According to rev-vdW-DF2//r²SCAN+rVV10, the reaction Cl* + SiMe3(NMe2) → NMe2* + SiMe3Cl (SiMe3(NMe2) = (dimethylamino)trimethylsilane) on β-Si3N4(0001) with 6.0 Cl and 6.0 NH per nm² (1.50 nm² cell) (remark: r2SCAN+rVV10 missed its lab check on barriers; the saddle covers only part of the step) has a reaction barrier from the adsorbed state of 3.54 eV and an energy of the transition state with respect to the separated reactants of 3.15 eV.
According to rev-vdW-DF2//r²SCAN+rVV10, the reaction Si3H8(g) → Si2H5* + SiH3* (dissociative adsorption) at the two atoms of the upper terrace's last dimer (bare Si and bare Si) on 2×1-reconstructed Si(001) with rebonded SB steps, otherwise H-terminated (4.73 nm² simulation cell) (remark: r2SCAN+rVV10 missed its lab check on barriers) has an energy barrier measured from the adsorbed state of 0.53 eV, an E_TS − E(separated reactants) of 0.01 eV, a reverse barrier of 2.48 eV and a maximum uphill energy along the reaction pathway, from any state to any later one of 0.53 eV.